First-principles data

Task: estimate the r2SCAN+rVV10 result for the reaction Si-N + H2O → Si-OH + H-N of one molecule with one Si-N bond in Si₄₄N₆₂H₂₆ model of a-SiN:H with 20% hydrogen content (at one 1.71 Å bond picked as typical, with the attacked Si bonded to 4 N, and the leaving N to 3 Si at angles of 111° and 131° to the bond, with the molecule beside it, before it reacts) (remark: the glass is a bond-switching model).
Answer: distance between the attacked Si and the leaving N 1.71 angstrom, interatomic distance from the attacked Si center to the O of the reacting molecule 4.95 angstrom, interatomic distance between the reacting molecule's O and the migrating H 0.97 angstrom and internuclear distance r from the migrating H to the leaving-group N 5.84 angstrom

Task: estimate the r2SCAN+rVV10 result for the reaction Si-N + HF → Si-F + H-N of one molecule with one Si-N bond in hydrogenated amorphous silicon carbonitride (a-SiCN:H, 39 at.% H, Si₃₆N₂₂C₂₈H₅₄ cell) (at one 1.76 Å bond picked for a low transition state, with the attacked Si bonded to 1 H, 1 N and 2 C, and the leaving N to 3 Si at angles of 106° and 117° to the bond, in the product) (remark: the glass is a bond-switching model).
Answer: distance between the attacked Si and the leaving N 2.96 angstrom, interatomic distance from the attacked Si center to the F of the reacting molecule 1.63 angstrom, interatomic distance between the reacting molecule's F and the migrating H 3.02 angstrom and internuclear distance r from the migrating H to the leaving-group N 1.01 angstrom

Q: What does r2SCAN+rVV10 give for the reaction Si-N + HF → Si-F + H-N of one molecule with one Si-N bond in amorphous Si₂N₂O network (at one 1.73 Å bond picked for a low transition state, with the attacked Si bonded to 3 O and 1 N, and the leaving N to 3 Si at angles of 116° and 123° to the bond, with the molecule beside it, before it reacts) (remark: a learned potential made the glass)?
A: The distance between the attacked Si and the leaving N is 1.73 angstrom, the interatomic distance from the attacked Si center to the F of the reacting molecule is 3.32 angstrom, the interatomic distance between the reacting molecule's F and the migrating H is 1.01 angstrom and the internuclear distance r from the migrating H to the leaving-group N is 2.64 angstrom.